Calculated properties

We ran r2SCAN+rVV10 on Al₈Ag₃Cu (P4/mmm) and found that its heat of formation is 0.0 eV/atom.
When Os₂SrSi₂ (I4/mmm) is calculated with PBE, the heat of formation is -0.5 eV/atom.
We ran HSE06 on NaCsO (P4/nmm) and found that its heat of formation is -1.0 eV/atom.
When PdPtGa4 (P4/mmm) is calculated with r2SCAN, the heat of formation is -0.5 eV/atom.
When SeI₂Br (Imm2) is calculated with r2SCAN, the heat of formation is 0.0 eV/atom.
When SnZnCs₂Se₄ (I-42m) is calculated with r2SCAN, the heat of formation is -1.0 eV/atom.
When TiLi₃B₄H (P-6m2) is calculated with r2SCAN, the heat of formation is -0.5 eV/atom.
We ran r2SCAN on PbSr₃O₄ (Fmm2) and found that its heat of formation is -2.5 eV/atom.
We ran PBEsol on LaNi2Al4Si (Immm) and found that its heat of formation is -0.6 eV/atom.
When Zn₄LiP₃ (R3m) is calculated with LAK, the heat of formation is -0.4 eV/atom.
When cesium auride oxide (Cs₃AuO) (R-3) is calculated with r2SCAN+rVV10, the heat of formation is -0.8 eV/atom.
We ran r2SCAN on Nb2MoB2 (P4/mbm) and found that its heat of formation is -0.7 eV/atom.
When TaCeBaKO₆ (F-43m) is calculated with r2SCAN+rVV10, the heat of formation is -3.2 eV/atom.
We ran r2SCAN+rVV10 on AgNaTe₆ (Cmmm) and found that its heat of formation is -0.2 eV/atom.
We ran r2SCAN+D4 on Cd₂At₂I₂O₁₂ (P2₁) and found that its heat of formation is -0.7 eV/atom.
When CsAsTeO₆ (P312) is calculated with r2SCAN, the heat of formation is -1.4 eV/atom.